Simulation summary

At the BEEF-vdW, on RPBE's structures level, the (101) surface of LiTi4N5 (C2/m) shows a BEEF-vdW oxygen adsorption energy E_ads of -0.31 eV.

At the r2SCAN+rVV10 level, B2 TiIr shows a formation energy of -0.83 eV atom⁻¹.